Simulation summary

With DFT-r2SCAN, we obtain for aluminum-site germanium in orthorhombic ordered In0.75Al0.25As0.25Sb0.75 (space group Pmm2) (sublattice concentration 1/4) (remark: doubtful) a substitution energy of 1.25 eV. With GW (G0W0 from r2SCAN), we obtain for neutral interstitial manganese in rhombohedral SrB2MnO6 (space group R-3) (simulation box of 40 atoms) a calculated energy gap between occupied and unoccupied states of 2.002 eV. Calculations on the (11-20) trigonal Ba2SnTe3 surface (space group P-3m1) (slab thickness = 11.9 Å) with DFT-HSE06 yield a calculated E_gap of 1.51 eV. With WC, we obtain for monoclinic InAl5Sb2As4 (space group Pm) a calculated E_gap of 0.53 eV. Calculations on titanium-site hafnium (7-fold site) in tetragonal Ti5Se4 (space group I4/m) (sublattice concentration 1/15) with DFT-r2SCAN yield a lattice parameter a of 9.723 Å, a lattice constant c of 3.509 Å, an average of the 7 shortest interatomic distances from the doping site of 2.732 Å and a volumetric strain based on volume per atom of 1.245 %. With DFT-PBEsol, we obtain for orthorhombic HfZrMoSi2 (space group Cmmm) a calculated E_gap of 0.00 eV. With DFT-HSE06, we obtain for a neutral hydrogen interstitial in cubic AgSnSb (space group F-43m) (24-atom simulation cell, with respect to the elemental phases) (remark: doubtful: it includes the strain energy of another functional's geometry) a defect formation enthalpy ΔH_f of 1.11 eV. With r2SCAN+SOC, we obtain for the (101) tetragonal Hf2Ti4In2C surface (space group I4/mmm) (slab thickness = 19.6 Å) a mean density of states in a window of roughly ±0.2 eV centred on E_F of 0.912 states/eV per atom. Calculations on silicon-site bismuth in hexagonal pentatitanium trisilicide (Ti5Si3) (space group P6_3/mcm) (sublattice concentration 1/18) with DFT-HSE06 yield a substitution energy of 2.23 eV. Calculations on a neutral N interstitial in Pd5CuIn2 (space group Pbam) (32-atom cell) with r2SCAN+SOC yield a mean density of states in a window of roughly ±0.4 eV centred on E_F of 0.323 states/eV per atom. With optB88-vdW, we obtain for arsenic-site silicon in orthorhombic RbNaPtAs2 (space group Cmcm) (sublattice concentration 1/16) (remark: doubtful: it includes the strain energy of another functional's geometry) a substitution energy of 0.45 eV. Calculations on tetragonal Sc5Pd4Al (space group P4/mmm) with v2-sregTM yield a mean density of states in a window of roughly ±0.2 eV centred on E_F of 0.640 states/eV per atom. With DFT-r2SCAN, we obtain for the (100) tetragonal PtPd3Ni4 surface (space group I4/mmm) (slab thickness = 7.5 Å) a work function Φ of 4.85 eV. With HISS, we obtain for cobalt-site gold in hexagonal LaCo (space group P6_3/mmc) (sublattice concentration 1/16) (remark: doubtful) a total spin moment m_s of the cell of 8.1 μ_B. Calculations on an ultrathin sheet of Ti2MnTe6 with DFT-PBEsol yield a work function Φ of 4.70 eV. Calculations on rhombohedral ordered Lu2Zr0.5Ti1.5O7 (space group R-3m) with DFT-PBEsol yield an E_f of -3.38 eV/atom.